{"compound": "SSc2", "space_group": "P4/nmm", "system": "(100) in-plane biaxial strain of -0.75%", "method": "r2SCAN-L", "DOS near EF (about ±0.2 eV) [states/eV per atom]": 0.769, "strain energy [meV/atom]": 1.141, "half-trace of the in-plane stress tensor (compression negative) [GPa]": -1.036}
{"compound": "AsLiSr", "space_group": "P63/mmc", "method": "DFT-LDA", "direction-averaged hole mass mh (harmonic mean) [m_0]": 0.193}
{"compound": "Mo3HfCN3", "space_group": "P4mm", "method": "DFT (r2SCAN)", "density [g/cm³]": 10.19, "mean nearest-neighbour (NN) spacing [angstrom]": 2.156, "a-axis length [angstrom]": 3.054, "c-axis lattice parameter [angstrom]": 9.092, "average distance from the Mo site to its 6 nearest neighbors [angstrom]": 2.211}
{"compound": "Hf4InRh", "space_group": "P4/mmm", "method": "DFT (PBEsol)", "bulk resistivity at room temperature [uOhm cm]": 39.5}